Compound; Case; Theory; Remark; ΔE_seg (reference: same defect in bulk NiSi₂, negative = segregation favored) [eV]
diffusion of the Ni vacancy along the coincidence interface of Si-terminated NiSi2(111) with Ta-terminated WC-type TaN(0001); matched at 7:12 surface cells, rotated by 10.9°, TaN strained by -1% and -1%; RPBE; "the same calculation in r2SCAN missed its lab check; an idealized interface"; -0.46
diffusion of the interstitial O along the coincidence interface of Si-terminated NiSi2(111) with Si-terminated 3C-SiC(111); matched at 9:13 surface cells, rotated by 13.9°, SiC strained by 2.9% and 2.9%; RPBE; "the same calculation in r2SCAN missed its lab check; an idealized interface"; -2.08